First-principles data

compound  space group  system  method  remark  electron affinity χ [eV]  experiment
CsK2Sc(PO4)2(10-10)  P-3m1  terminated by K (out of KPO) over O, PO (out of KPO) and 2 O, from the bulk band edges  r2SCAN  -  0.2  -
strontium zinc silicate(100)  P-42_1m  terminated by O over Sr, from the bulk band edges  HSE06  -  2.1  -
lead sesquioxide(0001)  R-3  terminated by Pb over 3 O, from the bulk band edges  r2SCAN  -  3.1  -
Y3AlO6  Cmc21  (110) surface, ending in O over Y, O and Al, from the bulk band edges  r2SCAN  -  0.4  -
tin monosulfide(010)  Cmc2_1  terminated by Sn over S, from the bulk band edges  r²SCAN+rVV10  -  3.6  SnS (Pnma): electron affinity = 3.65 eV (single crystal, 300 K, XPS and IPES)
rock-salt lead telluride(111)  Fm-3m  terminated by half a layer of Pb over Te, from the bulk band edges  HSE06  -  3.2  PbTe (Fm-3m): electron affinity = 4.6 eV
RbCd(CO3)F(0001)  P-6m2  terminated by RbF over CdCO3, from the bulk band edges  r2SCAN  -  1.8  -
ordered AlAs0.5P0.5(102)  I-42d  terminated by Al2AsP over Al2AsP, from the bulk band edges  HSE06  -  3.8  -
reidite (zirconium silicate)  I4_1/a  (110) slab, terminated by 2 O over ZrSi, from the bulk band edges  r2SCAN  -  3.0  -
PuBr3-type dysprosium chloride(001)  -  terminated by Cl over DyCl, from the bulk band edges  HSE06  4f levels left out  3.9  -
CaGa4O7(100)  C2/c  terminated by O over Ga, from the bulk band edges  HSE06  -  3.6  -
Gd2ZrO5(110)  Cmcm  terminated by 2 O over O, from the bulk band edges  r2SCAN  -  1.6  -
DyNiBi(100)  F-43m  terminated by DyBi over Ni, from the bulk band edges  r2SCAN  4f levels left out  3.1  -
Mg5TeSe4  I-4m2  (001) surface, ending in half a plane of Te over Mg, from the bulk band edges  HSE06  -  4.7  -
Zn2SnSiP4(001)  I-4  terminated by half a layer of ZnSn over 2 P, from the bulk band edges  HSE06  -  3.0  -
sulvanite Cu3VS4  P-43m  (110) surface, ending in half a plane of Cu over S, from the bulk band edges  r2SCAN  -  3.5  -